Calculated properties

When a sheet of ordered ZrS<sub>1.5</sub>Se<sub>0.5</sub> [Pmn2<sub>1</sub>, #31] (2-layer stack) is calculated with r²SCAN (remark: doubtful), the E<sub>vac</sub> − E<sub>CBM</sub> is 5.33 eV. When a sheet of InSbSeTe<sub>2</sub> is calculated with r²SCAN, the theoretical widest DOS gap near the Fermi level E<sub>F</sub> is 0.766 eV and the theoretical energy separation between the highest filled and lowest empty states is 0.766 eV. When an AuAlS<sub>2</sub>(001) slab [C2/c, #15] (8.8-Å-thick slab) is calculated with HSE06, the mean distance to the closest neighbouring atom is 2.303 Å, the film thickness measured between the outermost atomic centers is 7.416 Å and the minimum distance between any two atoms is 2.268 Å. When La3Fe2N3P2 [I4/mmm] is calculated with r2SCAN+rVV10, the volume per atom is 15.2 A^3/atom. When the (110) surface of Zn2OSe [I-42d] (7.2 Å film) is calculated with r²SCAN, the theoretical E<sub>g</sub>^dir is 1.760 eV. We ran r²SCAN on copper substituting for manganese (15-fold site) in Mn<sub>5</sub>Si<sub>3</sub> [P6<sub>3</sub>/mcm, #193] (substitution level 1/20) (remark: doubtful: the cells may be in different spin or electronic states, so their differences needn't come from the stated change) and found that its total spin moment per cell is 46.12 Bohr magnetons. When a (001) film of CsLiPbSe<sub>2</sub> (slab thickness of about 10 Å, indexed in the ordered cell, Cs atoms nearest the surface replaced with Tl) is calculated with mTASK, the E<sub>vac</sub> − E<sub>CBM</sub> is 2.44 eV. We ran mTASK on Pt<sub>5</sub>CdP [P4/mmm, #123] and found that its density of electronic states g(E) within roughly 0.4 eV on either side of the Fermi level is 0.374 states/eV per atom. When a sheet of CuZnBi [Cmcm, #63] (layer number N = 1) is calculated with vdW-DF2, the E<sub>f</sub> is 0.09 eV atom⁻¹. We ran HSE06 on a neutral H interstitial in Sr14CaMg [P4/mmm] (32-atom cell, from the pure elements) (remark: doubtful: it includes the strain energy of another functional's geometry) and found that its formation energy E<sub>f</sub> is -0.76 eV. We ran MS-PBEl on Ga<sub>3</sub>Al<sub>2</sub>P<sub>3</sub>Sb<sub>2</sub> [R3m, #160] and found that its density of electronic states g(E) within roughly 0.4 eV on either side of the Fermi level is 0.033 states/eV per atom. When Cu2HgSiTe4 [Pmn21] is calculated with GGA-PBEsol, the volume per atom is 27.5 A^3/atom.